With GGA-PBEsol, we obtain for ordered Ga0.4Al0.6P (space group Cm, monoclinic) a volume of 20.3 Å³ per atom.
Calculations on NbPd2 (space group Immm) (+3% uniaxial strain along [100]) with MGGAC yield a density of states within about 0.2 eV of the Fermi level of 0.591 states/eV per atom and a mean Fermi velocity of 5.195 10⁵ m/s.
Calculations on AuCo4Tb (space group F-43m, cubic) with PBEsol+DMFT yield a largest lasting moment of a d shell in the paramagnet of 0.845 μB, a largest instantaneous moment of a d shell of 1.596 μB and a mass enhancement of the quasiparticles of 2.544.
With GGA-PBEsol, we obtain for Sn2Hf6As (space group P-62m, hexagonal) a density of states within about 0.2 eV of the Fermi level of 0.432 states/eV per atom.